Simulation summary

crystal; symmetry; method; result
intermetallic Sc₂Ti₃Ir; R-3m, #166; DFT-PBEsol; "density of states within about 0.2 eV of the Fermi energy 1.822 states/eV per atom; degree of spin polarisation around EF 5.55 %; Voigt–Reuss–Hill shear modulus 33.35 GPa; isotropic Young's modulus in the Voigt–Reuss–Hill (VRH) scheme 91.32 GPa; elastic tensor component C11 153.2 GPa; elastic tensor component C12 93.73 GPa"
intermetallic MgScPtCu; F-43m, #216; AM05; "density of states within about 0.2 eV of the Fermi energy 0.585 states/eV per atom; ⟨vF⟩ 5.986 10⁵ m/s"
intermetallic HfAgZn₄; P4/mmm, #123; N12; density of states within about 0.2 eV of the Fermi energy 0.369 states/eV per atom
CCa₂Ge₂Os₂; C2/m, #12; HSE12s; density of states within about 0.2 eV of the Fermi energy 0.278 states/eV per atom